First-principles data

| Crystal | Space group | Case | observed | Theory | Formation enthalpy [eV atom⁻¹] |
|---|---|---|---|---|---|
| HfNiY₃N₅ | C2/m | - | - | r²SCAN | -1.59 |
| NbO2 | P21/c | no spin | NbO2 (I41/a): formation enthalpy -796.2 kJ/mol (298 K) | r²SCAN | -2.79 |
| WIrAg₂O₆ | P1̄ | - | - | r²SCAN | -1.22 |
| RuLaF₇ | P2₁/c | - | - | r2SCAN+rVV10 | -3.09 |